aqueous-phase scission of the aluminum–nitrogen bond in Al(OH)2(H2O)-NHAl(OH)2(H2O) (a molecular model for AlN) by the F⁻ ion, 3 extra explicit H2O, [etchant] = 1 M, incoming ligand coordinates to the metal first by PBE0-D3(BJ)/SMD//B3LYP-D4 (remark: this method missed its lab check; the change with temperature is unreliable; the metal has fewer neighbors than in many solids, so may react far more easily than its film; the metal may hold too few waters; ωB97M-V's barriers on metals are below measured ones; forms with a further bridge, which can be much lower, were left out) => log10 of the pseudo-first-order Eyring rate constant per bond in s⁻¹ at 80 °C and 1 mol/L etchant 4.6
combined attack of HF and H3O⁺ on a GeCl2(OH)-OGeH3 cluster representing GeO2 with Ge–O bond rupture in aqueous medium, associative reaction path, 1 M etchant as a preformed complex, 3 added explicit waters by ωB97M-V/C-PCM//B3LYP-D4 (remark: this method missed its lab check; the change with temperature is unreliable) => log10 k (Eyring, per bond, k in s⁻¹, 80 °C, 1 M preassociated etchant) 2.1
the aqueous cleavage of the Si-C bond of Si(OH)3-CH2SiH3 (a cluster model of SiC or SiCO) by OH⁻, 6 further explicit waters, etchant at 1 mol/L, associative path by ωB97M-V/C-PCM//B3LYP-D4 (remark: this method missed its lab check; the change with temperature is unreliable; B3LYP-D4 and ωB97M-V disagree, so the saddle may be misplaced) => log10 of the pseudo-first-order Eyring rate constant per bond in s⁻¹ at 80 °C and 1 mol/L etchant -3.4